Calculated properties

HSEsol+SOC gives Ca1 O6 Sr1 Te1 Zn1 [Cm] a bulk elastic modulus of 151 GPa.
r²SCAN predicts that Ba2 F6 Mg1 [I4/mmm] ((001)-plane biaxial strain: +0.75%) has a total (electronic + ionic) dielectric constant of 13.
r²SCAN predicts that Hf3 Ir1 Zr2 [R3̄m] has a V/N of 21 Å³ per atom.
PBEsol predicts that Cr1 N1 Y2 [R3̄m] has a V/N of 19 Å³ per atom.
SevenNet-l3i5 (machine-learned potential) predicts that CaPtNiGa2 [I-4m2] (remark: doubtful: it relaxed to a cell whose proportions differ from the given one's by over 8%) has a C44 of 21.25 GPa, a Poisson's ratio from the Hill-averaged bulk and shear moduli of 0.411, a v_L (polycrystal) of 3.602 km/s, an isotropic aggregate V_S of 1.401 km/s and a Debye temperature from elastic constants of 179.3 K.
PBEsol gives Hf2 Hg1 Pt2 Zn1 [C2/m] a density of electronic states g(E) within roughly 0.2 eV on either side of the Fermi level of 0.383 states/eV per atom, a G_Hill of 61.91 GPa, a Young's modulus E in the Hill approximation of 165.8 GPa, a Poisson's ratio from the Hill-averaged bulk and shear moduli of 0.339, a v_L (polycrystal) of 3.995 km/s and an isotropic aggregate V_S of 1.970 km/s.
r²SCAN predicts that Mg6 Nb1 Pb3 V2 [C2/m] has a magnetic moment of 0.3 μB/atom.
r²SCAN gives Y2NiZnSi2 [Pmm2] a density of electronic states g(E) within roughly 0.2 eV on either side of the Fermi level of 0.527 states/eV per atom, a polarization-averaged intraband plasma energy of 3.849 eV and a bulk resistivity × MFP, directional mean of 15.94 10⁻¹⁶ Ω m².
PBEsol0 predicts that CsCuPo [P4/nmm] has a calculated band gap of 1.5 eV.
PBEsol gives O8 Si2 Ta1 Y1 [I4̄m2] a C13 of 137.7 GPa, a C33 of 486.1 GPa, a C44 of 93.93 GPa, a Poisson's ratio from the Hill-averaged bulk and shear moduli of 0.302, a v_L (polycrystal) of 7.784 km/s and an isotropic aggregate V_S of 4.147 km/s.
r²SCAN+D3(BJ) gives GaAl2PSb2 [P3m1] (+3.6% biaxial strain in the (0001) plane, other dimensions held) a calculated band gap of 0.0 eV.
r²SCAN predicts that 4H-SiC [P63mc] has a G_Hill of 203.7 GPa, a Young's modulus E in the Hill approximation of 470.7 GPa, a C11 of 527.9 GPa, a C12 of 108.6 GPa and a C13 of 49.37 GPa. In experiments on it, the Young's modulus is 440 GPa (mixed 4H and 6H, ceramic, 1 wt% C added, 0.22 wt% O in powder, mainly 6H), the C11 is 502 GPa (hexagonal (4H, 6H), single crystal, one value given for both 4H and 6H), the C12 is 95 GPa (hexagonal (4H, 6H), single crystal, one value given for both 4H and 6H) and the C13 is 52 GPa (4H, 300 K). In experiments on SiC (phase not stated), the shear modulus is 169 GPa (296 K, listed among synthetic fibers).
HSE06 predicts that S3 Se2 Sn6 Te1 [C2] has a formation energy from the elements of -0.3 eV atom⁻¹.
HSE12 gives La1 S4 Sc3 [Pm3̄m] (+1.5% biaxial strain in (001), no Poisson relaxation) (remark: without LO-TO splitting) a highest phonon wavenumber at q = 0 (without LO–TO splitting) of 389 1/cm.
r²SCAN predicts that Cd1 Cu2 S2 Se2 Sn1 [C2] (+1.5% biaxial strain in (001), no Poisson relaxation) (remark: without LO-TO splitting) has a highest phonon wavenumber at q = 0 (without LO–TO splitting) of 308 1/cm.
LDA gives CaAg3Al2 [Cmmm] a formation energy from the elements of -0.3 eV atom⁻¹.
r²SCAN predicts that Ag2 Al1 In1 Zn2 Zr2 [P4̄m2] has a V/N of 18 Å³ per atom.
r²SCAN predicts that Au6 Bi2 In3 Sb1 [P1] has a ρ of 12.56 g/cm^3, a nearest-neighbor distance averaged over all atoms of 2.858 Å, a cell parameter a of 5.743 Å, a b-axis lattice constant of 6.885 Å, a unit-cell edge length c of 7.324 Å and an average distance from Sb to its 6 nearest neighbors of 2.876 Å.
PBEsol gives ordered Hf₀.₅Zr₀.₅B₂ [Pmmm] a density of electronic states g(E) within roughly 0.2 eV on either side of the Fermi level of 0.093 states/eV per atom, a polarization-averaged intraband plasma energy of 4.552 eV and a bulk resistivity × MFP, directional mean of 22.42 10⁻¹⁶ Ω m².
PBEsol gives Ag4 I5 Li1 [R3̄m] a bulk elastic modulus of 39 GPa.
HSE03 gives Ca1 Cu2 S1 Se3 Sn1 [Cm] (remark: doubtful) a hole effective mass (harmonic mean over directions) of 0.613 m_e.
r²SCAN gives ZnCd2S3 [P-3m1] (remark: doubtful) a ⟨ε_∞⟩ of 8.081 and a n_avg (long-wavelength limit, mean over directions) of 2.843.
r²SCAN gives Co1 Ni1 P4 W2 [P3̄m1] (remark: without LO-TO splitting) a highest phonon wavenumber at q = 0 (without LO–TO splitting) of 398 1/cm.
DSH gives Hf1 Pt1 S3 Se1 [Cm] a calculated band gap of 1.1 eV.